Computed values

tetragonal MoPtNi2 (I-4m2) by HSE06 → Debye temperature derived from elastic moduli 400.2 K
tetragonal LiLa2AuO2Te2 (P-4m2) by HISS → Debye temperature derived from elastic moduli 251.2 K
trigonal NaTlS (P3m1) by GGA-PBEsol → Debye temperature derived from elastic moduli 135.3 K
monoclinic La2Ti2O7 (C2/m) by r²SCAN → Debye temperature derived from elastic moduli 320.6 K
trigonal HgAlSI (P3m1) by LDA → Debye temperature derived from elastic moduli 171.1 K
Lu3GaSiGe3O14 (C2/m) by SevenNet-0 (machine-learned potential) → Debye temperature derived from elastic moduli 537.1 K
hexagonal LaLuNi6Cu4 (P6/mmm) by MACE-MPA-0 (machine-learned potential) → Debye temperature derived from elastic moduli 347.7 K
rhombohedral LuRhH6 (R-3m) by HSE06 → Debye temperature derived from elastic moduli 418.9 K
rhombohedral AuNiTe2 (R-3m) by GGA-PBEsol → Debye temperature derived from elastic moduli 171.3 K
Ba3OS2 (P-3m1) by GGA-PBEsol → Debye temperature derived from elastic moduli 238.9 K
orthorhombic KTiF5 (Immm) by BLYP+U → Debye temperature derived from elastic moduli 285.0 K
Ag2TeS (Cmc21) by r²SCAN → Debye temperature derived from elastic moduli 141.9 K